DFT results

C₁₂H₁₄Cl₄N₄O₂Pt (#2), under an applied pressure of 4.5 GPa | HSE06+D3(BJ) | theoretical minimum direct energy gap: 2.723 eV
CsAlTe₂ (#71) | WC | theoretical minimum direct energy gap: 2.206 eV